formula  case  theory  remark  elastic strain energy relative to the stress-free state [meV per formula unit]  average in-plane normal stress (positive in tension) [GPa]
anatase phase of TiO2  (112) epilayer with -0.5% biaxial strain, sp. gr. C2/c  GGA-PBEsol  not checked against measurements  1.2  -1.1